DFT results

r²SCAN+rVV10 gives a 3-atom Co cluster on Al(111) (lowest form found, unreacted with the surface) (remark: this method missed its lab check; rests on an intact structure that is metastable against reacting with the surface) an Eb/n relative to isolated adatoms (positive = attractive) of 0.58 eV, a ΔE for detaching one adatom to infinite separation on the surface of 1.09 eV and a per-atom atomisation energy of the adsorbed cluster into gas-phase atoms, leaving the clean slab of 3.74 eV.
RPBE gives a 2-atom Mo cluster on Mo(110), with half a layer of O in threefold hollows (2×1) (putative ground state, reactive adsorption included) (remark: the same calculation in r2SCAN+rVV10 missed its lab check; it reacts with the surface, and a lower structure may well be missing) an Eb/n relative to isolated adatoms (positive = attractive) of 1.00 eV, an E/atom above the bulk metal of 1.02 eV and a per-atom atomisation energy of the adsorbed cluster into gas-phase atoms, leaving the clean slab of 4.63 eV.
r²SCAN+rVV10 predicts that a 3-atom Pt cluster on bare Si(100), with buckled dimers (p(2×2)) (lowest form found, including any reaction with the surface) (remark: this method missed its lab check; an atom lies within the surface; it reacts with the surface, and a lower structure may well be missing) has an Eb/n relative to isolated adatoms (positive = attractive) of 0.88 eV.
rev-vdW-DF2 gives the Al_4 cluster on H-terminated 4H-SiC(0001) (one H per top-layer Si atom) (lowest total energy among the structures sampled, no cluster-surface reaction) (remark: the same calculation in r2SCAN+rVV10 missed its lab check; a larger cell may hold a lower, longer shape) an Eb/n relative to isolated adatoms (positive = attractive) of 1.28 eV, a ΔE for detaching one adatom to infinite separation on the surface of 2.21 eV, an E/atom above the bulk metal of 1.66 eV, a per-atom atomisation energy of the adsorbed cluster into gas-phase atoms, leaving the clean slab of 1.68 eV and an E_2 + E_2 − EN (adsorbed clusters, N the total number of atoms) of 2.55 eV.
r²SCAN+rVV10 gives a 6-atom Co cluster on bare WC(0001), ending in W (lowest form found, unreacted with the surface) (remark: this method missed its lab check; a larger cell may hold a lower, longer shape) an Eb/n relative to isolated adatoms (positive = attractive) of 0.21 eV, a ΔE for detaching one adatom to infinite separation on the surface of 0.43 eV, a per-atom atomisation energy of the adsorbed cluster into gas-phase atoms, leaving the clean slab of 4.64 eV, an E_4 + E_2 − EN (adsorbed clusters, N the total number of atoms) of 1.05 eV and an E_3 + E_3 − EN (adsorbed clusters, N the total number of atoms) of 0.84 eV.
RPBE predicts that Zn ad-cluster of 6 atoms on W(110) (lowest total energy among the structures sampled, no cluster-surface reaction) (remark: the same calculation in r2SCAN+rVV10 missed its lab check; a larger cell may hold a lower, longer shape) has an Eb/n relative to isolated adatoms (positive = attractive) of 0.16 eV, a ΔE for detaching one adatom to infinite separation on the surface of 0.28 eV, an E/atom above the bulk metal of -0.55 eV, a per-atom atomisation energy of the adsorbed cluster into gas-phase atoms, leaving the clean slab of 1.29 eV, an E_4 + E_2 − EN (adsorbed clusters, N the total number of atoms) of 0.44 eV and an E_3 + E_3 − EN (adsorbed clusters, N the total number of atoms) of 0.46 eV.
HSE06+D3(BJ)//r²SCAN+rVV10 gives an adsorbed platinum cluster of 6 atoms on single-layer MoS2 (lowest total energy among the structures sampled, no cluster-surface reaction) (remark: the same calculation in r2SCAN+rVV10 missed its lab check; the program warned about an electronic state) an Eb/n relative to isolated adatoms (positive = attractive) of 0.84 eV, a per-atom atomisation energy of the adsorbed cluster into gas-phase atoms, leaving the clean slab of 3.84 eV and an E_4 + E_2 − EN (adsorbed clusters, N the total number of atoms) of 1.86 eV.
GGA-PBEsol predicts that a 2-atom Ir cluster on Ag(111) (lowest form found, unreacted with the surface) (remark: the same calculation in r2SCAN+rVV10 missed its lab check) has an Eb/n relative to isolated adatoms (positive = attractive) of 1.09 eV, a ΔE for detaching one adatom to infinite separation on the surface of 2.19 eV, an E/atom above the bulk metal of 3.42 eV and a per-atom atomisation energy of the adsorbed cluster into gas-phase atoms, leaving the clean slab of 4.96 eV.
RPBE gives the W_2 cluster on Ru(0001) with a 1/4 ML (2×2) O overlayer in hcp hollow sites (putative ground state, reactive adsorption included) (remark: the same calculation in r2SCAN+rVV10 missed its lab check; it reacts with the surface, and a lower structure may well be missing) an Eb/n relative to isolated adatoms (positive = attractive) of 0.52 eV, an E/atom above the bulk metal of -0.45 eV and a per-atom atomisation energy of the adsorbed cluster into gas-phase atoms, leaving the clean slab of 8.11 eV.
RPBE predicts that Co6 cluster adsorbed on clean TaC(100) (lowest total energy among the structures sampled, no cluster-surface reaction) (remark: the same calculation in r2SCAN+rVV10 missed its lab check; a larger cell may hold a lower, longer shape; the program warned about an electronic state) has an Eb/n relative to isolated adatoms (positive = attractive) of 0.89 eV, a ΔE for detaching one adatom to infinite separation on the surface of 0.83 eV, an E/atom above the bulk metal of 0.80 eV, a per-atom atomisation energy of the adsorbed cluster into gas-phase atoms, leaving the clean slab of 3.55 eV, an E_4 + E_2 − EN (adsorbed clusters, N the total number of atoms) of 0.87 eV and an E_3 + E_3 − EN (adsorbed clusters, N the total number of atoms) of 1.22 eV.
RPBE predicts that a 4-atom Al cluster on bare TiN(111), ending in Ti (lowest form found, unreacted with the surface) (remark: the same calculation in r2SCAN+rVV10 missed its lab check; a larger cell may hold a lower, longer shape; the program warned about an electronic state; the slab's magnetism may be an artefact) has an Eb/n relative to isolated adatoms (positive = attractive) of 0.40 eV and a ΔE for detaching one adatom to infinite separation on the surface of 0.44 eV.
rev-vdW-DF2 predicts that a 6-atom Mn cluster on bare monoclinic HfO2(-111) (lowest form found, unreacted with the surface) (remark: the same calculation in r2SCAN+rVV10 missed its lab check; rests on an intact structure that is metastable against reacting with the surface; the program warned about an electronic state; a cluster changed between flat and heaped in this method; the flat form isn't level) has an Eb/n relative to isolated adatoms (positive = attractive) of 1.06 eV and a ΔE for detaching one adatom to infinite separation on the surface of 1.68 eV.
r²SCAN+rVV10 predicts that Ru5 cluster adsorbed on clean IrO2(110) (lowest total energy among the structures sampled, no cluster-surface reaction) (remark: this method missed its lab check; may include a change of the surface itself; the thin slab distorts) has an Eb/n relative to isolated adatoms (positive = attractive) of 1.10 eV, a ΔE for detaching one adatom to infinite separation on the surface of 1.04 eV, an E/atom above the bulk metal of 1.27 eV, a per-atom atomisation energy of the adsorbed cluster into gas-phase atoms, leaving the clean slab of 5.40 eV and an E_3 + E_2 − EN (adsorbed clusters, N the total number of atoms) of 1.60 eV.
r²SCAN+rVV10 gives a 4-atom iridium cluster supported on β-Si3N4(10-10) bearing 4.5 NH2 and 4.5 NH per square nanometre (lowest total energy among the structures sampled, no cluster-surface reaction) (remark: this method missed its lab check; an atom lies within the surface; a lower flat form between the capping groups may have been missed; rests on an intact structure that is metastable against reacting with the surface) an Eb/n relative to isolated adatoms (positive = attractive) of 1.96 eV.
r²SCAN+rVV10 predicts that Al ad-cluster of 4 atoms on Rh(111) (lowest total energy among the structures sampled, no cluster-surface reaction) (remark: this method missed its lab check; a larger cell may hold a lower, longer shape; the program warned about an electronic state; the slab's magnetism may be an artefact) has an Eb/n relative to isolated adatoms (positive = attractive) of 0.14 eV, a ΔE for detaching one adatom to infinite separation on the surface of 0.12 eV, an E/atom above the bulk metal of -1.15 eV, a per-atom atomisation energy of the adsorbed cluster into gas-phase atoms, leaving the clean slab of 4.89 eV and an E_2 + E_2 − EN (adsorbed clusters, N the total number of atoms) of 0.45 eV.
RPBE gives Al ad-cluster of 5 atoms on Cu(111) (lowest total energy among the structures sampled, no cluster-surface reaction) (remark: the same calculation in r2SCAN+rVV10 missed its lab check; a larger cell may hold a lower, longer shape) an Eb/n relative to isolated adatoms (positive = attractive) of 0.43 eV, a ΔE for detaching one adatom to infinite separation on the surface of 0.82 eV, an E/atom above the bulk metal of 0.09 eV, a per-atom atomisation energy of the adsorbed cluster into gas-phase atoms, leaving the clean slab of 3.07 eV and an E_3 + E_2 − EN (adsorbed clusters, N the total number of atoms) of 1.04 eV.